Calculated properties

niobium (110) surface, bare before adsorption, with 19.6 × 10¹⁴ F atoms/cm² adsorbed, 0.92 nm² cell by r2SCAN+rVV10 (remark: a rebuilt layer, which a real surface needn't reach; from a provisional projection) → mean ICOHP per F-Nb bond, added F with 3 Nb neighbors -2.25 eV, ICOBI_avg (F–Nb) for added F with 3 F–Nb bonds 0.24